{"compound": "GeSi2", "space_group": "I-4m2", "system": "+2.4% uniaxial strain along [001], other dimensions held", "method": "HSE", "calculated bandgap [eV]": 1.04}
{"compound": "half-Heusler PdTiGe", "system": "biaxially strained by -1.5% in the (110) plane", "method": "revPBE0", "calculated bandgap [eV]": 1.56}
{"compound": "CaAuO2", "space_group": "C2/m", "method": "AM05", "calculated bandgap [eV]": 1.33}
{"compound": "tetragonal V2Ti2GeSi", "space_group": "P4mm", "method": "HSE", "calculated bandgap [eV]": 0.00}
{"compound": "cubic Pt3Nb", "space_group": "Pm-3m", "system": "fixed NbIr3 cell", "method": "HSE", "calculated bandgap [eV]": 0.00}
{"compound": "Rb3KH4", "space_group": "Cmmm", "method": "HSEsol", "calculated bandgap [eV]": 3.70}
{"compound": "monoclinic La2SeSAt2", "space_group": "Cm", "method": "DD-RSH-CAM", "calculated bandgap [eV]": 3.53}
{"compound": "Tl2AgBiCl6", "space_group": "Fm-3m", "method": "r²SCAN", "calculated bandgap [eV]": 2.07}